Calculated properties

Na3As-type Rb<sub>3</sub>As, (0001) slab, 16.3 Å film | WC (remark: doubtful: it includes the strain energy of another functional's geometry) | surface energy: 0.29 J/m²
white tin (Sn), (110) slab, 16.5 Å film | LDA (remark: doubtful: it includes the strain energy of another functional's geometry) | surface energy: 0.74 J/m²; vs observed: Sn (I41/amd): mean surface energy 0.685 J/m² (at the melting point)
TaNbP<sub>2</sub> [Imm2, No. 44], (100) slab, 6.6 Å film | GGA-PBE (remark: doubtful: it includes the strain energy of another functional's geometry) | surface energy: 2.68 J/m²
Na<sub>2</sub>MnCl<sub>4</sub> [Pbam, No. 55], (010) slab, 12.0 Å film | GGA-PBE | surface energy: 0.20 J/m²
NiAs-type NiBi, (10-10) slab, 7.1 Å film | GGA-PBEsol | surface energy: 0.89 J/m²
chalcopyrite ZnSiP<sub>2</sub>, (110) slab, 7.6 Å film | SevenNet-0 (machine-learned potential) | surface energy: 0.63 J/m²
WC-type NbN [P-6m2], (11-20) surface, 7.4 Å film | MACE-MPA-0 (machine-learned potential) | surface energy: 2.40 J/m²
cubic BAs, (110) slab, 20.4 Å film | LDA (remark: doubtful: it includes the strain energy of another functional's geometry) | surface energy: 1.82 J/m²
LaScH<sub>4</sub> [R-3m, No. 166], (11-20) slab, 5.5 Å film | PET-OMat-S (machine-learned potential) | surface energy: 0.74 J/m²
ZrHfO<sub>4</sub> [P2/c, No. 13], (001) slab, 7.9 Å film | PET-OMat-S+D3(BJ) (machine-learned potential) | surface energy: 1.40 J/m²
ScCu<sub>2</sub>GaO<sub>4</sub> [P-3m1, No. 164], (11-20) slab, 7.7 Å film | r2SCAN+D3(BJ) | surface energy: 1.32 J/m²
pseudobrookite-type MgTi<sub>2</sub>O<sub>5</sub>, (001) slab, 15.2 Å film | GGA-PBEsol (remark: doubtful: it includes the strain energy of another functional's geometry) | surface energy: 1.31 J/m²